With r2SCAN meta-GGA, we obtain for intermetallic BaSr$_3$Pd [#221] a mean interband ε2 from 800 to 2500 nm of 24.

Calculations on zirconium platinum nitride (Zr$_4$PtN$_2$) [#63] with r2SCAN meta-GGA yield a mean interband ε2 from 800 to 2500 nm of 34.